{"compound": "Cu", "space_group": "Fm-3m", "system": "cleavage through a sheet of Cr on Cu sites in the (111) plane, 4.52 Cr per nm² or 1 per 4 primitive cells of the plane, neutral cell, cut between atomic planes 2.06 Å apart", "method": "RPBE on rescaled r2SCAN geometries", "remark": "the same calculation in r2SCAN missed its lab check", "E_seg per Cr atom (bulk → relaxed cleavage surface, negative values weaken cohesion) [eV]": 0.11, "relative change in relaxed cleavage energy compared with the pristine crystal [%]": 3.3}